Ta4Fe15NiRh4 [R3m] / HSE06 / near-Fermi-level density of states (DOS, window half-width ≈ 0.4 eV) 0.549 states/eV per atom / spin polarisation of the electronic states near the Fermi level -36.35 % / maximum local spin moment 2.935 Bohr magnetons
LiMnSb [P4/nmm], neutral antimony-on-manganese antisite (Sb(Mn)), 24-atom simulation cell / r2SCAN / mean radial shift ⟨Δr⟩ of the defect's first neighbours (negative if inward) 0.242 Å / largest host-atom relaxation distance 0.244 Å
RuCoPbO6 [P312] / PBEsol / near-Fermi-level density of states (DOS, window half-width ≈ 0.2 eV) 0.413 states/eV per atom / spin polarisation of the electronic states near the Fermi level 44.57 % / G_VRH 51.53 GPa / Young's modulus E in the Hill approximation 129.9 GPa / elastic stiffness coefficient c11 236.9 GPa / elastic stiffness coefficient c12 107.8 GPa
Y3RhSi3 [P-1], rhodium-site platinum (Pt(Rh)), on 1 of 4 sublattice sites / MACE-MPA-0 (machine-learned potential) / substitutional energy -0.27 eV
Sr2Ag3ZnAl4 [C222], Li substituting for Ag (4-fold site), 1 in 9 / r2SCAN+SOC / near-Fermi-level density of states (DOS, window half-width ≈ 0.4 eV) 0.434 states/eV per atom
MgSc5Cu6 [Immm] / HSEsol / near-Fermi-level density of states (DOS, window half-width ≈ 0.4 eV) 0.524 states/eV per atom
Ti6Ta2Mo [P-3], (11-20) surface plane, thickness t = 15.7 Å / r2SCAN-L / near-Fermi-level density of states (DOS, window half-width ≈ 0.2 eV) 1.193 states/eV per atom
B3PAsSb [Cm] / PBEsol / computed lowest direct bandgap 0.950 eV
Ba4Sc2TaSnO12 [I4/mmm] / r2SCAN / ΔHf -3.12 eV/atom
HfTe [P4/nmm], nanosheet, number of layers: 2 / r2SCAN / vacuum work function 3.42 eV
BaZnP2O7 [P-1], zinc-site antimony (Sb(Zn)), on 1 of 4 sublattice sites / HSE06 / substitutional energy 3.57 eV
Bi5SbTe9 [P3m1], neutral Te vacancy (site 5 of 9), 45-atom cell, from the pure elements / r2SCAN+D3(BJ) / formation energy 2.05 eV
Mg2Rh3In [Cmmm], (100) surface plane, thickness t = 11.0 Å / HSE06 / computed bandgap 0.00 eV
TiTa4NbC6 [Pmm2], titanium-site hafnium (Hf(Ti)), on 1 of 4 sublattice sites / r2SCAN / near-Fermi-level density of states (DOS, window half-width ≈ 0.4 eV) 0.305 states/eV per atom
H4MnPO5F [P-1], manganese-site chromium (Cr(Mn)), on 1 of 4 sublattice sites / PBEsol+DMFT / largest lasting magnetic moment of any d shell in the paramagnetic regime 4.877 Bohr magnetons / maximum instantaneous local moment of a d shell 4.889 Bohr magnetons
TaSn2 [P6_422], (0001) surface plane, thickness t = 14.8 Å / HSEsol+SOC (remark: doubtful: it includes the strain energy of another functional's geometry) / E_surf 1.49 J m-2
WTi3Mo2C6 [C2/m], (100) surface plane, thickness t = 9.2 Å / r2SCAN / vacuum work function 3.92 eV
La2W2O9 [P-1], Bi substituting for W (5-fold site), 1 in 4 / HSE06 / computed largest energy gap near the Fermi level 2.187 eV / computed energy of the lowest unoccupied state relative to the highest occupied state 2.187 eV / M_tot per cell 1 Bohr magnetons / maximum local spin moment 0.626 Bohr magnetons
Sn2Ge3C [Cm] / r2SCAN / unit cell dimension a 6.911 Å / unit-cell parameter b 11.90 Å / unit cell dimension c 3.932 Å
CaAgGe2 [P2_1/m], (010) surface plane, thickness t = 4.2 Å / vdW-DF2 (remark: doubtful: it includes the strain energy of another functional's geometry) / E_surf 0.58 J m-2
Lu2TiO5 [Cmcm], (001) surface, 10.3 Å film / HSE03 / EA 1.16 eV
ZrNb3C3 [R3m], (11-20) surface, 4.7 Å film / HSE06 / vacuum work function 3.36 eV
Bi4As3 [R-3m], bismuth-site antimony (Sb(Bi)) (3-fold site), on 1 of 16 sublattice sites / r2SCAN (remark: doubtful: the cells may differ in a second way, such as a distortion that only some of them made, so their differences needn't come from the stated change) / substitutional energy -0.10 eV
Rb2PdPtO4 [Amm2] / PBEsol+DMFT / computed bandgap 0.00 eV